DFT results

With WC, we obtain for a (11-20)-oriented surface of MgGeSb2 in #156 (film 8.9 angstroms in thickness) (remark: doubtful: the gap is so narrow that the bands may be crossed or inverted) a calculated smallest direct gap of 0.110 eV.

With HSE06, we obtain for a (010)-oriented surface of CuGa2AsSe2 in #36 (film 3.4 angstroms in thickness) a calculated smallest direct gap of 2.457 eV.

With HSE06, we obtain for a (100)-oriented surface of BaCaCdSb2 in #36 (film 7.1 angstroms in thickness) a calculated smallest direct gap of 0.812 eV.

With r2SCAN+SOC, we obtain for a (100)-oriented surface of GaB2P3 in #44 (film 5.1 angstroms in thickness) (remark: doubtful: the gap is so narrow that the bands may be crossed or inverted) a calculated smallest direct gap of 0.413 eV.

Calculations on the (11-20) surface of Pb5Se2Te3 in R-3m (6.7 Å film) with r2SCAN+rVV10 yield a calculated smallest direct gap of 0.537 eV.

Calculations on the (010) surface of ZnBi2F8 in C2/m (3.7 Å film) with HISS yield a calculated smallest direct gap of 6.107 eV.

Calculations on a (100)-oriented surface of LaCuO3 in #14 (film 12.8 angstroms in thickness) with vdW-DF3-opt2 yield a calculated smallest direct gap of 1.240 eV.

With HSE06, we obtain for wurtzite MgS in P63mc a calculated smallest direct gap of 4.543 eV.

With r2SCAN, we obtain for a (11-20)-oriented surface of ordered Cs0.5K0.5ZnAs in #164 (film 6.3 angstroms in thickness) a calculated smallest direct gap of 1.229 eV.

With HISS, we obtain for a (100)-oriented surface of ordered PbSnS1.5Te0.5 in #2 (film 20.7 angstroms in thickness) (remark: doubtful: the cells may differ in a second way, such as a distortion that only some of them made, so their differences needn't come from the stated change) a calculated smallest direct gap of 0.663 eV.

With MGGAC, we obtain for ordered InP0.5As0.5 in #31 a calculated smallest direct gap of 1.236 eV.

With rVV10, we obtain for a sheet of HfZrS2Se2 in Cm (2 layers) a calculated smallest direct gap of 0.746 eV.

Calculations on a (100)-oriented surface of LaSnSe in #129 (film 8.4 angstroms in thickness) with HSE12 (remark: doubtful) yield a calculated smallest direct gap of 0.513 eV.

Calculations on a sheet of RhSbSe4 in C2/m (2 layers) with HISS+SOC yield a calculated smallest direct gap of 1.724 eV.

With HSE06, we obtain for a (100)-oriented surface of Cs3TaO4 in #121 (film 12.2 angstroms in thickness) a calculated smallest direct gap of 4.079 eV.

With optPBE-vdW, we obtain for MgCu2SiSe3Te in #8 a calculated smallest direct gap of 0.764 eV.

With HSE06, we obtain for a (110)-oriented surface of Cu2HgGeS2Se2 in #42 (film 5.6 angstroms in thickness) a calculated smallest direct gap of 1.974 eV.

With r2SCAN, we obtain for the (001) surface of wolframite-type GaTaO4 in P2/c (9.9 Å film) a calculated smallest direct gap of 3.426 eV.

With HSE06, we obtain for Cs2Al2P2S in C2/m a calculated smallest direct gap of 2.828 eV.

Calculations on a (11-20)-oriented surface of InAlO3 in #161 (film 5.1 angstroms in thickness) with PBEsol+D3(BJ) yield a calculated smallest direct gap of 1.705 eV.

With mBEEF, we obtain for the (010) surface of Ga2BP3 in Cm (16.3 Å film) a calculated smallest direct gap of 1.160 eV.

With HISS, we obtain for a (001)-oriented surface of H2InPO5 in #2 (film 13.0 angstroms in thickness) a calculated smallest direct gap of 6.253 eV.

With optB88-vdW, we obtain for Mg2Al2S2Se3 in #164 a calculated smallest direct gap of 1.532 eV.

With HISS, we obtain for a (010)-oriented surface of SbGaS2Te in #9 (film 9.3 angstroms in thickness) a calculated smallest direct gap of 1.736 eV.